DFT results

r2SCAN+rVV10 gives monoclinic Mo2Te3S (#8) a V/N of 24.4 Å³/atom.
r2SCAN+D3(BJ) predicts that Bi2Te2Se (C2/m) has a V/N of 33.0 Å³/atom.